wurtzite GaN, substitutional fluorine on the nitrogen site adjacent to substitutional calcium on the gallium site, charge +1, Cs symmetry, local vibrational mode: the only one, mainly a stretch of Ca-F, in a phonon gap | r2SCAN (remark: its lab check passed, but had no case like this) | vibrational frequency in the harmonic approximation 413 cm^-1 | harmonic wavenumber (⁴⁴Ca in place of ⁴⁰Ca at a Ca 2.21 Å from the defect's F) 408 cm-1
amorphous SiO2 with 4.1 OH per nm², band of the Si-O stretch of OH bonded to Si (mixed with the bend of OH bonded to Si; motion of the slab's own bonds; one mode per cell) at the reacting site after the step O-H* + (O)2MoCl3* → (O)3MoCl2* + HCl (earlier: MoCl5 binds at O-H and loses Cl as HCl, then the grafted group loses Cl as HCl to another O-H), 1.5 nm² cell | PBEsol (remark: such values missed their lab check in r2SCAN+rVV10; one small patch, and a learned potential made the glass; the product may have lower forms) | vibrational frequency in the harmonic approximation 1025 cm^-1
amorphous InGaZnO4 with a surface OH density of 6.9 nm⁻², band of the symmetric Si-O stretch of O bonded to Ga and Si (mixed with the Ga-O stretch of O bonded to Ga and Si; one mode per cell) at the reacting site after the step O-H* + O-SiH2(NEt2)* → (O)2SiH2* + HNEt2 (earlier: SiH2(NEt2)2 binds at O-H and loses NEt2 as HNEt2), 1.2 nm² cell | r2SCAN+rVV10 (remark: such values missed their lab check in r2SCAN+rVV10; one small patch, and a learned potential made the glass; the product may have lower forms) | vibrational frequency in the harmonic approximation 957 cm^-1 | harmonic frequency with H replaced by D 954 cm^-1
O/Ir(111) at θ = 1/4 ML, fcc hollow sites, (2×2), band of the C-C stretch of CH bonded to two C, Ir and Pt (mixed with the C-C stretch of CH bonded to two C and Pt; bend of CH bonded to two C, Ir and Pt; one mode per cell) at the reacting site after the step Pt(MeCp)Me3 → C9H15Pt* + H* (Pt(MeCp)Me3 dissociates at a C-H bond of the ring's methyl), 1.0 nm² cell | r2SCAN+rVV10 (remark: such values missed their lab check in r2SCAN+rVV10; the product may have lower forms) | vibrational frequency in the harmonic approximation 1309 cm^-1 | harmonic frequency with H replaced by D 1266 cm^-1